With r²SCAN, we obtain for La4RhZn3 (space group No. 123) an electron occupation of the 3d subshell per zinc atom of 9.9 and an occupied Zn 3d band center relative to the Fermi level of -7.17 eV.
With r²SCAN+rVV10, we obtain for Cs2SCl4 (space group No. 139) an electron occupation of the 5p subshell per cesium atom of 6.0, an occupied Cs 5p band centre relative to the VBM of -6.91 eV, an electron occupation of the 3p subshell per sulfur atom of 3.8, an electron occupation of the 3p subshell per chlorine atom of 5.5 and an occupied Cl 3p band centre relative to the VBM of -2.16 eV.
Calculations on Ag2CoI4 (space group I-42m) with r²SCAN+U+rVV10 yield an electron occupation of the 4d subshell per silver atom of 9.9, an occupied Ag 4d band centre relative to the VBM of -2.74 eV, an electron occupation of the 3d subshell per cobalt atom of 7.3, an occupied Co 3d band centre relative to the VBM of -4.05 eV, an electron occupation of the 5p subshell per iodine atom of 5.5 and an occupied I 5p band centre relative to the VBM of -2.13 eV.
Calculations on Mg6Ag2Al (space group No. 71) with r²SCAN yield an electron occupation of the 4d subshell per silver atom of 9.9, an occupied Ag 4d band center relative to the Fermi level of -5.72 eV, an electron occupation of the 3p subshell per aluminum atom of 3.6 and an occupied Al 3p band center relative to the Fermi level of -2.60 eV.
Calculations on Ag6CuF12 (space group No. 2) with r²SCAN+U yield an electron occupation of the 4d subshell per silver atom of 9.5, an occupied Ag 4d band centre relative to the VBM of -2.23 eV, an electron occupation of the 3d subshell per copper atom of 9.0, an occupied Cu 3d band centre relative to the VBM of -3.66 eV, an electron occupation of the 2p subshell per fluorine atom of 5.7 and an occupied F 2p band centre relative to the VBM of -4.01 eV.
With r²SCAN, we obtain for AgCuSnF6 (space group P-31c) an electron occupation of the 5p subshell per tin atom of 0.7, an occupied Sn 5p band center relative to the Fermi level of -8.00 eV, an electron occupation of the 2p subshell per fluorine atom of 5.6 and an occupied F 2p band center relative to the Fermi level of -6.61 eV.
With r²SCAN, we obtain for FrCuGaF6 (space group No. 74) an electron occupation of the 3d subshell per copper atom of 9.1, an occupied Cu 3d band centre relative to the VBM of -2.11 eV, an electron occupation of the 4s subshell per gallium atom of 0.4, an occupied Ga 4s band centre relative to the VBM of -7.73 eV, an electron occupation of the 4p subshell per gallium atom of 0.6 and an occupied Ga 4p band centre relative to the VBM of -5.72 eV.
Calculations on Lu(NO3)(OH)2 (space group P21) with r²SCAN+rVV10 yield an electron occupation of the 1s subshell per hydrogen atom of 0.3, an occupied H 1s band centre relative to the VBM of -5.21 eV, an electron occupation of the 2p subshell per oxygen atom of 4.7 and an occupied O 2p band centre relative to the VBM of -2.73 eV.